Computed values

| Crystal | Case | Theory | Remark | Result |
|---|---|---|---|---|
| reaction CoCl* → Co* + Cl* on Co/Si-terminated CoSi(100) precovered with 15.4 Si per nm² | 1.17 nm² cell | r²SCAN+rVV10//rev-vdW-DF2 | the same calculation in rev-vdW-DF2 missed its lab check on clean surfaces' barriers; the surface itself rearranges; the layer rearranges into a higher form than its reference, and a lower one may exist; the slab's lower magnetic state isn't used | barrier height from the adsorbed reactant to the transition state 0.02 eV; reverse activation energy relative to the separately adsorbed products 1.30 eV |
| one Ne atom on free-standing monolayer 1H-MoS2 with O in place of one S of the upper face | - | r²SCAN+rVV10 | r2SCAN+rVV10 missed its lab check on the few such cases measured | adsorption energy (in its physisorption well on the upper side, negative if bound) -0.076 eV |
| surface reaction CH3C(C)(CH2)NH2(ads) → CH3C(CH2)NH2(ads) + C(ads) on Mo/N-terminated β-Mo2N(001) | - | optB88-vdW//rev-vdW-DF2 | the same calculation in rev-vdW-DF2 missed its lab check | barrier height from the adsorbed reactant to the transition state 0.74 eV |
| amorphous indium gallium zinc oxide with an atomic ratio of In:Ga:Zn = 2:3:1 | Ga atom (with a share of the trapped electrons; neighbours O at 1.91, 1.98, 1.98 and 2.03 Å; nearest metal In at 2.83 Å; 3.22 Å from the defect) at interstitial H (charge -1; as a hydroxyl; nearest metals Ga at 2.5 Å, Ga at 2.6 Å, Ga at 2.6 Å, In at 2.9 Å and In at 2.9 Å) | HSE06 ΔSCF on r²SCAN geometries | not checked against measurements; a learned potential made the glass; it may ionize in a larger cell; metals trap two of the electrons, and in HSE06 such forms are almost never as stable as charge +1; without the cell's charged background, about 0.2 eV higher per unit of positive charge | XPS chemical shift ΔEb of the Ga 2p level relative to its mean in the defect-free film -0.47 eV |
| β-Ga2O3 | carbon in an interstitial position (C_i) | DD-RSH-CAM | a further charge may be stable; a lower state may be missing; this method missed its lab check | maximum stable charge state 4 e; lowest charge state that is stable 0.00 e |
| thorium at the coherent Ir(111)//Ru(0001) interphase boundary | substituting for Ir 1.1 Å from the interface plane, one solute atom per 0.77 nm², matched at 1:1 surface cells, rotated by 0°, Ru strained by 0.5% and 0.5% | r2SCAN | not checked against measurements; an idealized interface, with no sites tried inside the Ru | solute binding energy relative to a substitutional site in bulk Ir, negative if bound 0.36 eV |
| tetragonal (P42/nmc) Hf0.5Zr0.5O2 doped with 6.25 at.% Ge (cation basis) | clamped to the polar phase's (111) plane at +3% biaxial strain, in its own lowest orientation, one quasi-random Hf15Zr15Ge2O64 cell | r²SCAN+rVV10 | the tetragonal cell is distorted, and is tetragonal only on average | average Bader charge of Ge 2.49 e; average Bader charge of Hf 2.73 e; average Bader charge of Zr 2.70 e; average Bader charge of O -1.35 e |
| two-atom system of uncharged Br and Mo in free space | lowest electronic state found, relative to the separate atoms | scalar-relativistic Hartree-Fock | not checked against measurements | energy relative to the separated atoms at R = 1.3 Å 55.23 eV; energy relative to the separated atoms at R = 1.4 Å 36.68 eV; energy relative to the separated atoms at R = 1.5 Å 24.21 eV; energy relative to the separated atoms at R = 1.6 Å 15.63 eV; energy relative to the separated atoms at R = 1.8 Å 5.568 eV; energy relative to the separated atoms at R = 2 Å 0.806 eV |